DFT results

a-InGaZnO4, O atom (bonded to 1 In and 3 Ga; to 1 In and 2 Ga without the defect; 3.44 Å from the defect) at an O vacancy holding one H (charge -1; as H on metal; the missing O was bonded to 1 In, 1 Ga and 2 Zn; nearest metals Ga at 2.0 Å, In at 2.1 Å, Zn at 2.3 Å, Zn at 2.4 Å and In at 3.6 Å)
functional: r²SCAN
remark: such values missed their lab check; a learned potential made the glass; it may ionize in a larger cell; metals trap two of the electrons, and in HSE06 such forms are almost never as stable as charge +1
quadrupole coupling C_Q of ¹⁷O: -2.08 MHz
field-gradient asymmetry η: 0.88